According to PBEsol ΔSCF on r2SCAN+rVV10 geometries, an In atom (in CH3In; bonded to C, and to 3 Pt of the surface) of reacted InMe3 (split into CH3In (on Pt) and 2 × CH3 (on Pt)) on bare Pt(111) slab (coverage 0.94 per nm²) (remark: not checked against measurements; other products may be lower) has a core-level In 3d5/2 binding-energy shift (relative to In bonded to 3 C in gaseous InMe3, after adding the adsorbate-free surface's work function) of -0.79 eV. According to HSE06 ΔSCF on r2SCAN+rVV10 geometries, an In atom (in CH4InO; bonded to O and C, and to 2 O of the surface) of the adsorbed product of the step O-InMe2* + H2O → O-InMe(OH)* + CH4 (earlier: InMe3 binds at O-H and loses Me as CH4) on hydroxylated rutile SnO2(110) with 4.7 terminal and 4.7 bridging OH per nm² (coverage 0.78 per nm²) (remark: not checked against measurements; the product may have lower forms) has a core-level In 3d5/2 binding-energy shift (relative to In bonded to 3 C in gaseous InMe3) of 0.23 eV.